DFT results

rhombohedral RuAlCl6 (#166), -1% axial strain in the [0001] direction
functional: hybrid DFT (HSE06)
remark: not the ground state
largest local magnetic moment (spin contribution): 0.865 μ_B

orthorhombic SrCa2SiCl2 (#71)
functional: DFT-PBEsol
remark: doubtful: it relaxed to a cell whose proportions differ from the given one's by over 8%
maximum zone-centre phonon frequency ω_max of the modelled cell: 296.3 cm⁻¹

cubic Nb6TeSe (#200)
functional: WC
mean density of states in a window of roughly ±0.4 eV centred on EF: 0.561 states/eV per atom

RhCu (Pm-3m)
functional: hybrid DFT (HSE06)
remark: without LO-TO splitting
highest-frequency Γ mode without LO–TO splitting: 240 cm⁻¹

LuTaO4 (I-4m2)
functional: DFT (LDA)
remark: doubtful: the cell is unstable against strain in DFT
single-crystal elastic constant C44: 17.28 GPa
Poisson's ratio from the Hill-averaged bulk and shear moduli: 0.395
polycrystalline longitudinal sound velocity: 5.382 km/s
polycrystalline shear wave velocity: 2.244 km/s
Debye temperature (elastic): 314.4 K

monoclinic Cd2GeO4 (#12), at the lattice parameters of Cd2SnO4
functional: DFT (r2SCAN)
theoretical direct gap Eg,dir: 0.676 eV

Y3ZnGa3Ge2 (P-62m)
functional: AM05
ΔEf: -0.7 eV/atom

orthorhombic Au5Al (#65)
functional: hybrid DFT (HSE06)
theoretical band gap: 0.0 eV

tetragonal RbNa2CuS2 (#139)
functional: PBEsol+D3(BJ)
frequency of the lowest Γ-point optical mode (negative values denote imaginary frequencies): 27.95 cm⁻¹

cubic Cd4TeS3 (#215)
functional: hybrid DFT (HSE06)
remark: doubtful: it includes the strain energy of another functional's geometry
mixing enthalpy with respect to F-43m CdTe and F-43m CdS: 33.45 meV/atom

tetragonal LaLuV2O8 (#119), at the lattice parameters of LuInV2O8
functional: hybrid DFT (HSE06)
average nearest-neighbour interatomic distance: 1.765 Å
mean distance d_avg of the 8 nearest atoms from the La site: 2.376 Å

hexagonal Fe3GaPb2 (#191)
functional: DFT (r2SCAN)
mean density of states in a window of roughly ±0.4 eV centred on EF: 0.490 states/eV per atom
maximum zone-centre phonon frequency ω_max of the modelled cell: 236.8 cm⁻¹
largest local magnetic moment (spin contribution): 2.660 μ_B